Compound, Space group, Functional, Calculated bandgap energy [eV]
Pu2CdRb3O9, No. 8, hybrid DFT (HSE06), 2.4
SrCa2IrO5, Immm, hybrid DFT (HSE06), 0.9
GaCeRbS4, No. 11, hybrid DFT (HSE06), 1.3
CrCa2AsO6, No. 11, hybrid DFT (HSE06), 3.0
TiIn3Sc3Se8, No. 166, r2SCAN+rVV10, 0.0
SnGeCl4, No. 12, hybrid DFT (HSE06), 3.2
SrAu2O4, I41/a, hybrid DFT (HSE06), 3.3
CdSO4, Cmcm, hybrid DFT (HSE06), 5.0